Simulation summary

* RhAlCu2 (Pmm2): MS-B86bl D(E) averaged from about 0.2 eV below to about 0.2 eV above E_F 0.396 states/eV per atom
* ZnNi₃S₄ (P-43m, No. 215): DFT-r2SCAN D(E) averaged from about 0.2 eV below to about 0.2 eV above E_F 0.819 states/eV per atom
* Ba2Mg5Si3 (P4mm): DFT-PBEsol D(E) averaged from about 0.2 eV below to about 0.2 eV above E_F 0.338 states/eV per atom
* SnBiTe₃ (P2₁/m, No. 11): TASK (remark: doubtful) D(E) averaged from about 0.2 eV below to about 0.2 eV above E_F 0.485 states/eV per atom
* NbIrCuAl₅ (P3m1, No. 156): TM D(E) averaged from about 0.2 eV below to about 0.2 eV above E_F 0.474 states/eV per atom
* PdPtNi₆ (P-6m2, No. 187), no spin: WC D(E) averaged from about 0.2 eV below to about 0.2 eV above E_F 3.000 states/eV per atom
* CuAuSn (R-3m, No. 166): DFT-PBEsol D(E) averaged from about 0.2 eV below to about 0.2 eV above E_F 0.343 states/eV per atom
* AuPd₃ (Cmmm, No. 65): MS0 D(E) averaged from about 0.2 eV below to about 0.2 eV above E_F 1.406 states/eV per atom, mean magnitude of the group velocity on the Fermi surface 2.947 10⁵ m/s
* BaMoSe3 (P63/mmc), at 4 GPa: DFT-PBEsol D(E) averaged from about 0.2 eV below to about 0.2 eV above E_F 0.453 states/eV per atom, spin polarization P close to the Fermi level 54.65 %, largest on-site spin moment 1.016 Bohr magnetons
* copper monoxide (CuO) (R3m, No. 160), +1.6% biaxial strain in the (0001) plane: WC D(E) averaged from about 0.2 eV below to about 0.2 eV above E_F 1.226 states/eV per atom
* LaMn₂ (Fd-3m, No. 227): DFT (LDA) (remark: not the ground state) D(E) averaged from about 0.2 eV below to about 0.2 eV above E_F 1.393 states/eV per atom, spin polarization P close to the Fermi level 10.21 %, largest on-site spin moment 1.442 Bohr magnetons
* HfGe2 (Cmcm): optB88-vdW D(E) averaged from about 0.2 eV below to about 0.2 eV above E_F 0.264 states/eV per atom
* SrVS₃ (Pm-3m, No. 221), on the lattice of SrSiS3: SCAN D(E) averaged from about 0.2 eV below to about 0.2 eV above E_F 0.658 states/eV per atom, spin polarization P close to the Fermi level 81.29 %, largest on-site spin moment 1.118 Bohr magnetons
* Ca3PdGa3Ge2 (P-62m), +2% biaxial strain in the (0001) plane: vdW-DF-cx D(E) averaged from about 0.2 eV below to about 0.2 eV above E_F 0.313 states/eV per atom
* W₂Co₃PtNi₂ (Pmm2, No. 25): r2SCAN+rVV10 D(E) averaged from about 0.2 eV below to about 0.2 eV above E_F 0.721 states/eV per atom
* ReMo₂Se₄Te₂ (P3m1, No. 156): TASK D(E) averaged from about 0.2 eV below to about 0.2 eV above E_F 0.222 states/eV per atom, spin polarization P close to the Fermi level 65.43 %
* Zr₄PtGa (I422, No. 97): DFT-r2SCAN D(E) averaged from about 0.2 eV below to about 0.2 eV above E_F 0.970 states/eV per atom
* Ru₂CuAl₆ (C2/m, No. 12): vdW-DF-cx D(E) averaged from about 0.2 eV below to about 0.2 eV above E_F 0.212 states/eV per atom
* RuRhP (F-43m, No. 216): SCAN D(E) averaged from about 0.2 eV below to about 0.2 eV above E_F 0.931 states/eV per atom, mean magnitude of the group velocity on the Fermi surface 4.836 10⁵ m/s
* Si₇C (Pm, No. 6), +3% biaxial strain in the (100) plane, other dimensions held: GFN1-xTB (tight binding) D(E) averaged from about 0.2 eV below to about 0.2 eV above E_F 0.029 states/eV per atom, energy relative to the unstrained structure 19.45 meV per atom, average in-plane stress (tensile positive) 5.313 GPa
* Dy₂CuGa (P4/mmm, No. 123), -2.25% uniaxial strain along [001], other dimensions held: PBEsol+SOC (remark: not the ground state) D(E) averaged from about 0.2 eV below to about 0.2 eV above E_F 3.968 states/eV per atom, largest on-site spin moment 4.514 Bohr magnetons, largest orbital moment magnitude on any atom 3.228 Bohr magnetons
* Hf2Ni2Au (P4/mbm), -3% biaxial strain in the (100) plane: DFT-r2SCAN D(E) averaged from about 0.2 eV below to about 0.2 eV above E_F 0.472 states/eV per atom, average in-plane stress (tensile positive) -9.619 GPa
* VCoGe (P6₃mc, No. 186): DFT-PBEsol D(E) averaged from about 0.2 eV below to about 0.2 eV above E_F 0.375 states/eV per atom, Voigt–Reuss–Hill shear modulus 81.12 GPa, aggregate Young's modulus Y (VRH) 211.7 GPa, total energy with respect to the P4/nmm structure -265.8 meV per atom, Poisson's ratio (Voigt–Reuss–Hill average) 0.305, aggregate compressional wave velocity V_P 6.012 km/s
* ZrMo₂SiC₄ (P3m1, No. 156), +0.5% biaxial strain in the (11-20) plane: DFT-HSE06 D(E) averaged from about 0.2 eV below to about 0.2 eV above E_F 0.234 states/eV per atom
* SrLaZn₂Si₂ (P-3m1, No. 164), +1.5% biaxial strain in the (0001) plane: DFT-HSE06 D(E) averaged from about 0.2 eV below to about 0.2 eV above E_F 0.317 states/eV per atom
* RuPt₄NiSi₄ (Amm2, No. 38): N12 D(E) averaged from about 0.2 eV below to about 0.2 eV above E_F 0.478 states/eV per atom
* Ba₅AuZn₄ (P4/mmm, No. 123), +1.5% uniaxial strain along [100]: DFT-PBEsol D(E) averaged from about 0.2 eV below to about 0.2 eV above E_F 0.861 states/eV per atom, axial stress under uniaxial loading (tensile positive) 0.476 GPa
* SrRuO3 (I4/mcm), at 1.5 GPa: LDA+SOC D(E) averaged from about 0.2 eV below to about 0.2 eV above E_F 0.726 states/eV per atom, largest on-site spin moment 0.828 Bohr magnetons, largest orbital moment magnitude on any atom 0.014 Bohr magnetons; vs observed: SrRuO3 (perovskite, Pnma) at ambient pressure: ordered moment = 1.4 μB (for Ru, neutron diffraction)
* La₄MgIn₃ (R-3m, No. 166): DFT (LDA) D(E) averaged from about 0.2 eV below to about 0.2 eV above E_F 0.890 states/eV per atom
* Pd5SnP (P4/mmm): DFT-PBEsol D(E) averaged from about 0.2 eV below to about 0.2 eV above E_F 0.447 states/eV per atom, Voigt–Reuss–Hill shear modulus 52.18 GPa, aggregate Young's modulus Y (VRH) 143.0 GPa, C11 246.1 GPa, C12 179.9 GPa, C13 136.3 GPa
* Pd₂PtC₂ (C2, No. 5), -4.5% biaxial strain in the (010) plane: LAK D(E) averaged from about 0.2 eV below to about 0.2 eV above E_F 0.369 states/eV per atom
* La₂FeCdO₆ (R-3, No. 148): DFT-r2SCAN D(E) averaged from about 0.2 eV below to about 0.2 eV above E_F 0.171 states/eV per atom, spin polarization P close to the Fermi level 100 %, largest on-site spin moment 3.520 Bohr magnetons